Computed values

B3LYP-D4/C-PCM predicts that the first transition state in the aqueous cleavage of the Si-N bond of Si(SiH3)(NH2)2-NHSiH3 (a cluster model of silicon-rich nitride) by OH⁻ (3 further explicit waters, etchant at 1 mol/L, associative path; at this point: Si-O forms) has a length of the Si–N bond to the leaving group of 1.735 Å, an imag. freq. (abs. value) of 110 1/cm, an incipient Si–O bond length of 2.433 Å and an angle of the bond being formed to the leaving-group bond of 79 deg. B3LYP-D4/C-PCM gives the second transition state in the aqueous cleavage of the Si-N bond of Si(NH2)3-NH2 (a cluster model of silicon nitride) by NH2OH (by its O) (3 further explicit waters, etchant at 1 mol/L, associative path; at this point: Si-N breaks) a length of the Si–N bond to the leaving group of 3.111 Å and an imag. freq. (abs. value) of 52 1/cm. B3LYP-D4/C-PCM predicts that the sixth transition state in the aqueous cleavage of the Si-N bond of SiF3-N(SiH3)2 (a cluster model of silicon nitride) by H2PO4⁻ (3 further explicit waters, etchant at 1 mol/L, associative path; at this point: Si-N breaks) has a length of the Si–N bond to the leaving group of 2.984 Å and an imag. freq. (abs. value) of 47 1/cm. B3LYP-D4/C-PCM gives transition state 2 of the Si(NHSiH3)2(OH)-NHSiH3 + HF2⁻ reaction in water (Si-N cleavage, silicon nitride cluster model) (3 further explicit waters, etchant at 1 mol/L, associative path; at this point: 2 H transfers) a length of the Si–N bond to the leaving group of 1.818 Å and an imag. freq. (abs. value) of 1004 1/cm. B3LYP-D4/C-PCM predicts that TS2 (Si–N hydrolysis assisted by H3PO4, Si nitride model cluster Si(NH2)3-NHSiF3, aqueous phase) (3 further explicit waters, etchant at 1 mol/L, associative path; at this point: H transfer) has a length of the Si–N bond to the leaving group of 1.751 Å and an imag. freq. (abs. value) of 873 1/cm. B3LYP-D4/C-PCM predicts that the second reaction intermediate of Si-N bond breaking in the wet etching of SiCN by aqueous OH⁻ (cluster model Si(OH)3-NHCH3) (3 further explicit waters, etchant at 1 mol/L, associative path; at this point: adduct) has a length of the Si–N bond to the leaving group of 2.028 Å. B3LYP-D4/C-PCM gives the fifth transition state in the aqueous cleavage of the Si-N bond of Si(NH2)2F-NHSiH3 (a cluster model of silicon nitride) by HF2⁻ (3 further explicit waters, etchant at 1 mol/L, associative path; at this point: Si-N breaks) a length of the Si–N bond to the leaving group of 2.494 Å and an imag. freq. (abs. value) of 109 1/cm. ωB97X-D3(BJ) gives the gas-phase reaction MoCl5 + cyclo[NHSiH2NHSiH2] → Mo(NHSiH2NHSiH2Cl)Cl4 (second reactant: a molecular model of a silazane ring of two Si; surface modeled: silicon nitride) (remark: a structure keeps a stray imaginary mode) a second reactant's reacting Si–N bond length of 1.73 Å, a Mayer bond order of the reacting Si-N bond in the second reactant of 1.05 and a Hirshfeld atomic charge of Si at the reaction center in reactant 2 of 0.42 e. B3LYP-D4/C-PCM gives the fourth transition state in the aqueous cleavage of the Si-N bond of Si(NH2)3-N(SiH3)2 (a cluster model of silicon nitride) by water (helped by H3PO4) (3 further explicit waters, etchant at 1 mol/L, associative path; at this point: Si-O forms and H transfer) a length of the Si–N bond to the leaving group of 1.728 Å, an imag. freq. (abs. value) of 43 1/cm, an incipient Si–O bond length of 3.106 Å and an angle of the bond being formed to the leaving-group bond of 173 deg. B3LYP-D4/C-PCM predicts that the eighth intermediate in the aqueous cleavage of the Si-N bond of Si(NH2)2F-NHSiH3 (a cluster model of silicon nitride) by F⁻ (6 further explicit waters, etchant at 1 mol/L, associative path; at this point: adduct) has a length of the Si–N bond to the leaving group of 2.075 Å, a Si–O distance to the incoming group of 1.673 Å and a new bond–leaving group bond angle of 90 deg. B3LYP-D4/C-PCM predicts that the third transition state in the aqueous cleavage of the Si-N bond of Si(CH3)2(NH2)-NHSiH3 (a cluster model of SiCN) by water (helped by H3PO4) (3 further explicit waters, etchant at 1 mol/L, associative path; at this point: Si-N breaks) has a length of the Si–N bond to the leaving group of 2.567 Å and an imag. freq. (abs. value) of 90 1/cm. B3LYP-D4/C-PCM predicts that the intermediate in the aqueous cleavage of the Si-N bond of Si(OH)3-NH2 (a cluster model of silicon nitride) by water (helped by H2PO4⁻) (3 further explicit waters, etchant at 1 mol/L, associative path; at this point: adduct) has a length of the Si–N bond to the leaving group of 1.981 Å. B3LYP-D4/C-PCM predicts that the first transition state in the aqueous cleavage of the Si-N bond of Si(NH2)2F-NHSiH3 (a cluster model of silicon nitride) by OH⁻ with N(CH3)4⁺ (3 further explicit waters, etchant at 1 mol/L, its parts already together, associative path; at this point: Si-O forms and H transfer) has a length of the Si–N bond to the leaving group of 1.719 Å, an imag. freq. (abs. value) of 86 1/cm, an incipient Si–O bond length of 2.652 Å and an angle of the bond being formed to the leaving-group bond of 80 deg. B3LYP-D4/C-PCM gives transition state 2 of the SiF3-NHSiH3 + H2F3⁻ reaction in water (Si-N cleavage, silicon nitride cluster model) (3 further explicit waters, etchant at 1 mol/L, associative path; at this point: H transfer) a length of the Si–N bond to the leaving group of 1.794 Å and an imag. freq. (abs. value) of 904 1/cm. B3LYP-D4/C-PCM gives the first transition state in the aqueous cleavage of the Si-N bond of Si(OH)2-NH in the ring Si(OH)2NH(SiH2NH)3 (a cluster model of silicon nitride) by HF with H3O⁺ (3 further explicit waters, etchant at 1 mol/L, its parts already together, associative path; at this point: Si-F forms and H transfer) a length of the Si–N bond to the leaving group of 1.873 Å, an imag. freq. (abs. value) of 164 1/cm, an incipient Si–F bond length of 2.392 Å and an angle of the bond being formed to the leaving-group bond of 172 deg. B3LYP-D4/C-PCM gives Si(NH2)2(OH)–NH2 in an aqueous environment (unreacted, with the bond to be attacked shown as a dash) a length of the Si–N bond to the leaving group of 1.707 Å. B3LYP-D4/C-PCM predicts that the intermediate in the aqueous cleavage of the Si-N bond of SiH-NH at a corner of the cage Si4(NH)6, whose other corners bear H (a cluster model of silicon nitride) by HF2⁻ (3 further explicit waters, etchant at 1 mol/L, associative path; at this point: adduct) has a length of the Si–N bond to the leaving group of 2.170 Å, a Si–F distance to the incoming group of 1.713 Å and a new bond–leaving group bond angle of 171 deg. B3LYP-D4/C-PCM predicts that TS2 (Si–N hydrolysis assisted by H3PO4, Si nitride model cluster Si(NH2)3-NHSi(OH)3, aqueous phase) (3 further explicit waters, etchant at 1 mol/L, associative path; at this point: 2 H transfers) has a length of the Si–N bond to the leaving group of 1.739 Å and an imag. freq. (abs. value) of 865 1/cm. B3LYP-D4/C-PCM predicts that the first intermediate in the aqueous cleavage of the Si-N bond of Si(NH2)2F-NHSiH3 (a cluster model of silicon nitride) by HF with acetic acid (3 further explicit waters, etchant at 1 mol/L, its parts already together, associative path; at this point: adduct) has a length of the Si–N bond to the leaving group of 1.724 Å. B3LYP-D4/C-PCM gives the second transition state in the aqueous cleavage of the Si-N bond of Si(OH)3-NH2 (a cluster model of silicon nitride) by HF with acetic acid (3 further explicit waters, etchant at 1 mol/L, its parts already together, associative path; at this point: Si-N breaks) a length of the Si–N bond to the leaving group of 2.791 Å and an imag. freq. (abs. value) of 91 1/cm. B3LYP-D4/C-PCM gives the third transition state in the aqueous cleavage of the Si-N bond of SiH(NH2)2-NHSiH3 (a cluster model of hydrogen-rich nitride or polysilazane) by water (helped by H3PO4) (3 further explicit waters, etchant at 1 mol/L, associative path; at this point: Si-O forms) a length of the Si–N bond to the leaving group of 1.767 Å, an imag. freq. (abs. value) of 80 1/cm, an incipient Si–O bond length of 2.524 Å and an angle of the bond being formed to the leaving-group bond of 176 deg. ωB97X-D3(BJ) predicts that the gas-phase reaction Si(CH3)2(N(CH3)2)2 + Si(NH2)4 → Si(CH3)2(NH2)(N(CH3)2) + Si(NH2)3(N(CH3)2) (second reactant: a molecular model of an amino group; surface modeled: silicon nitride) has an interatomic distance R(Si-N) of the newly created bond in the first product of 1.73 Å, a BO_Mayer(Si–N) of the new bond in product 1 of 1.18, a Hirshfeld atomic charge of silicon in product 1 of 0.43 e, a d(Si–N) of the new bond in the second product of 1.72 Å, a Mayer's bond order for the new silicon-nitrogen bond in the second-listed product of 1.11 and a Si Hirshfeld charge (product 2) of 0.47 e. B3LYP-D4/C-PCM gives the fifth transition state in the aqueous cleavage of the Si-N bond of Si(NH2)2F-NHSiH3 (a cluster model of silicon nitride) by HF (2 further explicit waters, etchant at 1 mol/L, associative path; at this point: Si-N breaks) (remark: the vibrations don't confirm a saddle) a length of the Si–N bond to the leaving group of 2.921 Å and an imag. freq. (abs. value) of 24 1/cm. B3LYP-D4/C-PCM predicts that the second intermediate in the aqueous cleavage of the Si-N bond of Si(OSiH3)3-NHSiH3 (a cluster model of silicon oxynitride) by HF2⁻ (3 further explicit waters, etchant at 1 mol/L, associative path; at this point: adduct) has a length of the Si–N bond to the leaving group of 1.948 Å, a Si–F distance to the incoming group of 1.729 Å and a new bond–leaving group bond angle of 178 deg.